Q: What does HSE06 hybrid DFT give for a Si atom (bonded to 1 O at 1.61 Å, 1 Cl at 2.06 Å and 2 Ge at 2.36 Å; bonded to the added Cl; 0.4 Å into the Si0.75Ge0.25 from the Si0.75Ge0.25/SiO2 interface at the channel's lower face) at a Si dangling bond (backed by two Ge and one O) with added Cl (charge 0; 0.5 Å into the amorphous SiO2 from the Si0.75Ge0.25/SiO2 interface at the channel's lower face) in a stack of HfO2/SiO2 dielectric stack on the (001) surface of Si0.75Ge0.25 constrained in plane to the Si lattice constant (remark: one small model of the interface; the alloy is an ordered stand-in)?
A: The ground-state intrinsic atomic orbital (IAO) charge on the silicon atom is 0.89 e.

Task: estimate the transition-state theory on r²SCAN+rVV10 result for the reaction La-O + NH3 → La-NH2 + H-O of one molecule with one La-O bond in a-La2Hf2O7 (one representative site: d(La–O) = 2.55 Å, attacked La neighbors 8 O, leaving O neighbors 1 Hf + 3 La, ∠La–O–X = 101°, 111°, 115° from this bond) (remark: not checked against measurements; a learned potential made the glass; other bonds change too; the attacked bond doesn't fully break; a higher saddle may lie on the way; no tunnelling or back reaction).
Answer: log₁₀(k_0/s⁻¹) at 25 °C, with the zero-point term absorbed into the prefactor k_0 14.7, log₁₀(k_0/s⁻¹) at 400 °C, with the zero-point term absorbed into the prefactor k_0 13.8 and log₁₀(k_0/s⁻¹) at 900 °C, with the zero-point term absorbed into the prefactor k_0 13.6

Q: What does rev-vdW-DF2//r²SCAN+rVV10 give for BCl3 on GaN(10-10) with OH on all top Ga sites and H on all top N sites, one per site (associative (non-dissociative) adsorption at 1.01 nm⁻²) (remark: not checked against measurements; at best metastable, as a reacted form is lower in r2SCAN+rVV10; a bond of the surface opens)?
A: The E_slab+ads − E_slab − E_ads,free is -1.54 eV.

Q: What does DFT-LDA give for polar orthorhombic (Pca21) Hf0.5Zr0.5O2 with C on 3.12% of the anion sites and compensating vacancies on 3.12% of the O sites (0 GPa, one Hf16Zr16C2O60 quasirandom supercell, lowest of the unconstrained ferroelectric switching paths found, 32 formula units) (remark: not checked against measurements)?
A: The energy barrier to polarisation reversal, ΔE_b is 47.3 meV per formula unit.

Task: estimate the optB88-vdW//rev-vdW-DF2 result for the reaction Ni(CH2CHCH2)(Cp)* → Ni(Cp)* + CH2CHCH2* on Al/Ni-terminated NiAl(110) precovered with 22.4 Ni per nm² (slab cell with a surface area of 0.94 nm²) (remark: the same calculation in rev-vdW-DF2 missed its lab check on clean surfaces' barriers; the surface itself rearranges; the program warned about an electronic state; an adsorbate's ring lies on the surface, and has nearly left its metal; an adsorbed state may be short-lived; the layer rearranges into a higher form than its reference, and a lower one may exist; only an estimate, as no saddle converged).
Answer: E_TS − E_IS, with the adsorbed reactant as initial state 0.27 eV

Q: What does HSE06-D3(BJ)//r²SCAN+rVV10 give for the ligand transfer F* + SOCl2 → Cl* + SOFCl, which hands Cl to a top Zr atom (originally bonded to 6 F) on (-111) crystal plane of beta-phase ZrF4, as a surface (1.80 nm² slab cell) (remark: not checked against measurements)?
A: The pre-reaction adsorption energy, negative for a bound state is -0.77 eV, the reaction energy from the separated reactants to the separated products is 0.34 eV, the reaction energy from the separated reactants to the adsorbed products, before desorption is 0.79 eV and the ΔE_rxn (separated reactants → separated products, lowest-energy surface configuration found) is 0.18 eV.

Task: estimate the transition-state theory on rev-vdW-DF2 with r²SCAN+rVV10's prefactor result for a single Pd atom adsorbed on the pristine β-Si3N4(0001) surface (remark: the same calculation in r2SCAN+rVV10 missed its lab check on barriers; the surface is metastable, as it has a lower form).
Answer: hop frequency per pathway in the easiest direction at 25 °C 1.2e-21 s⁻¹, hop frequency per pathway in the easiest direction at 100 °C 7.5e-15 s⁻¹, hop frequency per pathway in the easiest direction at 250 °C 4.3e-07 s⁻¹ and hop frequency per pathway in the easiest direction at 400 °C 0.0085 s⁻¹

Q: What does r²SCAN+rVV10 give for one F atom on free-standing graphene with a four-atom hole (one C and its three neighbours) whose 6 rim atoms each carry one H (remark: r2SCAN+rVV10 missed the one such barrier measured)?
A: The energy of the membrane-crossing transition state relative to the separated atom and sheet is -2.26 eV, the transition-state energy for passing through the sheet, relative to ½ F2 is -1.42 eV and the transition-state energy for passing through, relative to an adatom on the pristine sheet is -0.74 eV.

Task: estimate the DD-RSH-CAM result for Fe at the Ga position (Fe_{Ga}) in gallium aluminum phosphide (GaAl3P4) (P-43m) (alloy with ordered site occupancies).
Answer: distance between Fe and its nearest neighbor P in the 0 charge state 2.40 Å, Fe off-site displacement, q = 0 0.00 Å, distance between Fe and its nearest neighbor P in the -1 charge state 2.44 Å and Fe off-site displacement, q = -1 0.00 Å

Task: estimate the r²SCAN+rVV10 result for the etch step *GaBr + HBr(g) → *GaBr-Br + H (on 1 Sb), where Br is shared with Ga (HBr splitting its H-Br bond; once the site has reacted with 1 HBr) on bare GaSb(110) (1.58 nm² cell) (remark: the molecule first splits at other atoms; the saddle covers only a later part of the step; charges from the smooth valence density).
Answer: net Bader charge on the Ga atom involved in the reaction at the transition state 0.77 e, net Bader charge on the Sb atom involved in the reaction at the transition state 0.08 e, net Bader charge on the Br atom involved in the reaction at the transition state -0.60 e and net Bader charge on the H atom involved in the reaction at the transition state -0.24 e

Q: What does HSE06 hybrid DFT give for Al on Ge's site next to a vacancy of O in α-quartz GeO2 (P3121) (in its lowest form at each charge) (remark: not checked against measurements)?
A: The transition level ε(0/+) measured from the VBM is 3.35 eV, the dε(+1/0)/dP, referenced to the VBM is 99 meV/GPa and the shift per unit pressure of the (+1/0) trap depth measured from the conduction band edge, E_C − E_T is -43 meV/GPa.

Q: What does DD-r²SCAN give for Pb at the Zn position (Pb_{Zn}) in zinc-blende ZnS (F-43m) (ground-state configuration in each charge state) (remark: not checked against measurements)?
A: The charge-state +2 relaxation volume, Fermi level pinned to the valence band edge is 22.2 Å³, the charge-state +2 relaxation volume, Fermi level pinned to the conduction band edge is 42.0 Å³, the strain derivative of the defect formation energy, dE_f/dε, for biaxial tension in the (001) plane, q = +2, E_F at the VBM is -89 meV/% and the rate of change of formation energy with axial tensile strain, stress applied along [110] only, charge +2, electron chemical potential at the valence band maximum is -45 meV/%.

Task: estimate the HSE06 on r²SCAN geometries result for low-density a-SiO2 with one extra La atom (q = +1, midgap Fermi level, mean over the most stable site in each supercell) (remark: not checked against measurements; the glass is a bond-switching model).
Answer: dissolution energy with respect to a free La atom -5.35 eV

Task: estimate the DD-PBE0 on HSE06 geometries result for Ti on Al's site next to Zr on Al's site in wurtzite AlN (P63mc) (charge -1, spin 1/2, about Cs symmetry, nucleus: Al with 4 N at 1.84 to 1.90 Å, 3.27 Å from the atom with the most spin, mean of 2 alike) (remark: the ground state is unsure; the isotropic part lacks core polarization).
Answer: ²⁷Al isotropic hyperfine coupling constant 16.1 MHz and axial part b of the aluminum-27 hyperfine interaction (A∥ = A_iso + 2b) 1.02 MHz

Task: estimate the DFT-LDA result for a bilayer of ZrSSe (S-Zr-Se from the bottom) on HfSe2 midway between AbC AcB and AbC BaC stacking (sites lettered from the bottom, anions in capitals, strained to a common lattice) (remark: not checked against measurements; rough, as the gap is nearly or fully closed).
Answer: total energy relative to the AbC AcB stacking 8.04 meV per unit cell, interlayer separation measured between the facing planes of atoms 3.000 Å and electrostatic potential difference (vacuum above minus vacuum below) -103.2 mV

Task: estimate the HSE06-D3(BJ)//r²SCAN+rVV10 result for the etch step (*C)2(*CH)CH + I(g) → (*C)2(*CH)C• + HI(g) (I• taking H) on diamond(100)-(2×1):H, one H on each dimer atom (1.01 nm² slab cell) (remark: not checked against measurements; the gas has taken charge in one state, which semilocal DFT tends to put too low; without the halogen atom's spin-orbit coupling).
Answer: pre-reaction adsorption energy, negative for a bound state -0.46 eV

Task: estimate the DD-PBE0 on HSE06 geometries result for a Ta–Ge defect pair (Ta_{Zr}–Ge_{Zr}) in m-ZrO2 (charge 0, spin 1/2, about C1 symmetry, nucleus: Ta with 7 O at 1.96 to 2.25 Å, part of the defect, 3.89 Å from the atom with the most spin) (remark: this charge is never the stable one).
Answer: integrated spin magnetization in the atom's Voronoi volume 0.008 electrons

Q: What does HSE06-D3(BJ)//r²SCAN+rVV10 give for the reaction B2H6(g) → BH3* + BH3(g) (dissociative adsorption) at two neighbouring rebonded atoms at a step's foot (bare Ge and bare Ge) on otherwise H-covered Si(001)-(2×1) with SB steps (rebonded) (in-plane supercell area 4.73 nm²) (remark: not checked against measurements)?
A: The adsorption energy prior to reaction, negative for binding is -0.31 eV and the reaction energy from separated reactants to separated products is 0.75 eV.

Task: estimate the RPBE on rescaled r²SCAN geometries result for a freestanding 2.34 nm thick membrane with (110) surface orientation, made of intermetallic AuAl2 (Fm-3m) (11-atomic-layer film with current flowing along [001] at 300 K) (remark: not checked against measurements).
Answer: width-normalized ballistic conductance at ΔE_F = -0.2 eV 19.4 G₀/nm, width-normalized ballistic conductance at ΔE_F = -0.1 eV 19.0 G₀/nm, width-normalized ballistic conductance at ΔE_F = +0.1 eV 17.2 G₀/nm and width-normalized ballistic conductance at ΔE_F = +0.2 eV 17.4 G₀/nm

Task: estimate the r2SCAN meta-GGA result for heavily carbon-doped BP (F-43m, 2.7×10²¹ dopant atoms/cm³ on 6.25% of the boron sites) (periodic neutral impurities, r2SCAN lattice of the undoped host, spin-orbit coupling neglected) (remark: not checked against measurements).
Answer: shift of the valence band maximum on doping, referenced to the host atomic cores -0.146 eV, spectral weight retained by the valence band edge 97 %, C contribution to the valence band maximum 2.3 %, host-core-aligned shift of the conduction band minimum (CBM) with doping -0.216 eV, retained spectral weight at the conduction band minimum (CBM) 90 % and proportion of the CBM wavefunction residing on C 6.5 %

Q: What does binary-encounter-Bethe (BEB) theory on G0W0 levels//ωB97X-D3(BJ) give for gaseous BMe (name: methylboron) (remark: not checked against measurements)?
A: The electron-impact total ionization cross section (TICS) at 10 eV is 0.223 Å², the electron-impact total ionization cross section (TICS) at 12 eV is 0.627 Å², the electron-impact total ionization cross section (TICS) at 15 eV is 1.13 Å², the electron-impact total ionization cross section (TICS) at 20 eV is 2.38 Å², the electron-impact total ionization cross section (TICS) at 30 eV is 4.07 Å² and the electron-impact total ionization cross section (TICS) at 50 eV is 5.29 Å².

Task: estimate the PBEsol ΔSCF on r²SCAN+rVV10 geometries result for a surface Hf atom (bonded to 6 O, and to N of the adsorbate; 1.5 Å below the adsorbate-free surface's top heavy atom; one of 2 alike) beside intact adsorbed Mo(NtBu)2(NMe2)2 on hydroxylated (-111) surface of monoclinic HfO2 with 2.3 terminal and 2.3 bridging OH groups per nm² (0.57 nm⁻² coverage) (remark: its lab check passed, but had no case like this; its calibration, in a metal, may not carry over; less sure for a transition metal in a compound).
Answer: BE(Hf 4f7/2) relative to E_vac of the surface prior to adsorption (single-line experimental calibration) 20.91 eV

Task: estimate the r²SCAN on HSE06 geometries result for a vacancy–Sc defect pair (v_{Mg}–Sc_{Mg}) in magnesium oxide (MgO) (charge 0, spin 1/2, about Cs symmetry, nucleus: O with 5 Mg at 2.00 to 2.06 Å, 3.06 Å from the atom with the most spin, mean of 2 alike) (remark: HSE06, which gave the structure, may spread the hole too far).
Answer: e²qQ/h for ¹⁷O 0.94 MHz and integrated spin magnetization in the atom's Voronoi volume 0.056 electrons

Task: estimate the harmonic transition-state theory on optB88-vdW//rev-vdW-DF2 result for SiHCl3* → SiCl3* + H* on a RuSi(110) slab (CsCl type, Ru/Si-terminated) with a preadsorbed Cl coverage of 7.2 nm⁻² (slab cell with a surface area of 0.97 nm²) (remark: the same calculation in rev-vdW-DF2 missed its lab check on clean surfaces' barriers; the layer rearranges into a higher form than its reference, and a lower one may exist; a lower path may have been missed; DFT didn't follow the whole path; may be too fast, as any rise to the separated fragments isn't counted).
Answer: decadic logarithm of the forward rate coefficient in s⁻¹ at 200 °C -0.9, decadic logarithm of the forward rate coefficient in s⁻¹ at 300 °C 1.3, decadic logarithm of the forward rate coefficient in s⁻¹ at 400 °C 2.9 and log10 of the reactive sticking coefficient at 300 °C, neglecting site blocking by the layer -10.5